Calculated properties

Ca4Pd2Ag5 (P2/m, monoclinic) by r²SCAN -> mean Bader atomic volume of calcium 14.3 Å3, mean Bader atomic volume of palladium 26.6 Å3, mean Bader atomic volume of silver 28.1 Å3
Ni2RuZn (P4/mmm, tetragonal) by r²SCAN -> interband ε2 at 3 eV 15, interband ε2 at 5 eV 7.1
Cu10ZnFe4Sn5S20 (I-42m, tetragonal) by r²SCAN -> E_f -0.5 eV per atom
YbPdF6 (R-3, rhombohedral) by r²SCAN -> average partial charge on ytterbium by Bader partitioning 2.33 e, average partial charge on palladium by Bader partitioning 1.70 e, average partial charge on fluorine by Bader partitioning -0.67 e
Cr2PdC (R3m, rhombohedral) by r²SCAN -> Fermi-level DOS projected onto Cr 3d orbitals (per eV per Cr atom) 0.76, Fermi-level DOS projected onto Pd 4d orbitals (per eV per Pd atom) 0.25, Fermi-level DOS projected onto C 2p orbitals (per eV per C atom) 0.16
Ti2Ni3Zn (P-3m1, trigonal) by r²SCAN -> unscreened plasma frequency 2.68 eV, √⟨v_F²⟩ 2.17 ×10⁵ m/s, electrical resistivity times electron MFP 15.9 ×10⁻¹⁶ Ω m², ħω_p,min 2.60 eV, ωp,max 2.85 eV, ρλ along the most favorable axis 14.4 ×10⁻¹⁶ Ω m²
CaCuAu4Ga2 (R-3m, rhombohedral) by r²SCAN -> DOS at EF 0.32 per eV per atom
CsRbAu2Se2 (Amm2, orthorhombic) by r²SCAN+rVV10 -> valence-band separation Ev1 − Ev2 1.10 eV
Ti4VNi3 (P4/mmm, tetragonal) by r²SCAN -> largest local spin moment inside an integration sphere 1.69 μ_B
SrGaH5 (Pnma, orthorhombic) by r²SCAN -> zz component of the Sr electric-field-gradient tensor in its principal axis system 3.44 ×10²¹ V/m², electric field gradient asymmetry η at the strontium nucleus 0.54, magnitude of e²qQ/h at the Sr site 25.4 MHz, highest Sr NQR frequency 4.13 MHz, zz component of the Ga electric-field-gradient tensor in its principal axis system -0.97 ×10²¹ V/m², electric field gradient asymmetry η at the gallium nucleus 0.36
Pu2SeF4 (R-3m) by r²SCAN+U -> mean Bader atomic volume of plutonium 17.9 Å3, mean Bader atomic volume of selenium 30.5 Å3, mean Bader atomic volume of fluorine 11.4 Å3
Na3Mn3TaSe8 (R-3m) by r²SCAN -> E_f -1.0 eV per atom
LiDyZrS4 (Imma, orthorhombic) by r²SCAN -> effective electron mass in the a direction 0.33 m_e, electron effective mass along [010] 0.67 m_e, me* along c 1.1 m_e
Ba2Ni3N2 (Aea2) by r²SCAN -> E_f -0.5 eV per atom
MgNi3As2 (C2/m) by r²SCAN -> mean atomic volume 14 Å³/atom
C13H18ClNO2S (P-1, triclinic) by HSE06 -> calculated energy gap 5.2 eV